Q: What does r2SCAN give for Li2PtH2 (I4/mmm)?
A: The ΔHf is -0.55 eV per atom.

Task: estimate the r2SCAN result for tetragonal GaO2Rb (I-42d, no. 122).
Answer: ΔHf -2.00 eV per atom

Q: What does r2SCAN+rVV10 give for tetragonal BaF6Pb2 (I4/mmm, no. 139)?
A: The ΔHf is -3.12 eV per atom.

Q: What does r2SCAN+rVV10 give for triclinic Hg5K2Se6 (P1, no. 1)?
A: The ΔHf is -0.52 eV per atom.

Q: What does r2SCAN give for NaTiON (Pmmn)?
A: The ΔHf is -2.08 eV per atom.

Task: estimate the r2SCAN result for monoclinic BCsSe2 (C2/c, no. 15).
Answer: ΔHf -0.79 eV per atom

Task: estimate the rev-vdW-DF2 result for monoclinic Br4Cl4PbSc2 (P2, no. 3).
Answer: ΔHf -1.75 eV per atom

Q: What does PBEsol give for trigonal Pd2Te2Ti (P-3m1, no. 164)?
A: The ΔHf is -0.49 eV per atom.

Task: estimate the r2SCAN+rVV10 result for hexagonal Ru3ScSi2 (P6/mmm, no. 191).
Answer: ΔHf -0.56 eV per atom

Q: What does r2SCAN give for PdIn2Te3 (P-3m1)?
A: The ΔHf is -0.36 eV per atom.

Q: What does r2SCAN give for tetragonal BaSn4Te5 (I4/m, no. 87)?
A: The ΔHf is -0.59 eV per atom.

Q: What does r2SCAN+D4 give for SbOBr (P21/m)?
A: The ΔHf is -1.11 eV per atom.

Task: estimate the HSE06 result for orthorhombic Li2Rb2S4Ti (C222, no. 21).
Answer: ΔHf -1.51 eV per atom

Task: estimate the r2SCAN result for beta-B2Mo (R-3m, no. 166).
Answer: ΔHf -0.45 eV per atom
When B2Mo (phase not stated) is measured, the formation enthalpy is -0.332 eV/atom (298 K).

Task: estimate the r2SCAN result for rhombohedral BiInSe2Te (R3m, no. 160).
Answer: ΔHf -0.45 eV per atom

Task: estimate the r2SCAN result for cubic La2O7Pb2 (Fd-3m, no. 227).
Answer: ΔHf -2.33 eV per atom

Q: What does r2SCAN+D4 give for Y2CF2 (P-3m1)?
A: The ΔHf is -2.73 eV per atom.

Q: What does r2SCAN+rVV10 give for tetragonal SbSe2TeY3 (P4/mmm, no. 123)?
A: The ΔHf is -1.69 eV per atom.

Q: What does r2SCAN give for tetragonal Pb2SbTe (P4/nmm, no. 129)?
A: The ΔHf is -0.20 eV per atom.

Task: estimate the r2SCAN result for NaZn4Sb3 (P63/mmc).
Answer: ΔHf -0.16 eV per atom

Task: estimate the PBEsol result for tetragonal Fe2HgS2 (I4/mmm, no. 139).
Answer: ΔHf -0.42 eV per atom

Task: estimate the r2SCAN+rVV10 result for trigonal ordered BiBr1.5Cl1.5 (P3, no. 143).
Answer: ΔHf -0.99 eV per atom

Task: estimate the r2SCAN result for monoclinic S4V3 (C2/m, no. 12).
Answer: ΔHf -1.30 eV per atom

Task: estimate the r2SCAN result for CaTi2O4 (Cmcm).
Answer: ΔHf -3.25 eV per atom

Q: What does r2SCAN+rVV10 give for rhombohedral Ba4BrFN2 (R-3m, no. 166)?
A: The ΔHf is -1.76 eV per atom.

Q: What does PBEsol give for Sn2AsSe (P4/mmm)?
A: The ΔHf is -0.23 eV per atom.

Task: estimate the r2SCAN+rVV10 result for cubic AgCl6Cs2Sc (Fm-3m, no. 225).
Answer: ΔHf -2.17 eV per atom

Q: What does r2SCAN give for NaTmPb2 (P4/mmm)?
A: The ΔHf is -0.37 eV per atom.

Q: What does r2SCAN give for hexagonal AuGa2Mg6 (P-62m, no. 189)?
A: The ΔHf is -0.28 eV per atom.

Task: estimate the r2SCAN+rVV10 result for triclinic ClSeTl (P1, no. 1).
Answer: ΔHf -0.78 eV per atom

Task: estimate the r2SCAN result for orthorhombic CsLi5S3 (Pnnm, no. 58).
Answer: ΔHf -1.42 eV per atom

Q: What does r2SCAN give for tetragonal AlB2Nb2 (P4/mbm, no. 127)?
A: The ΔHf is -0.56 eV per atom.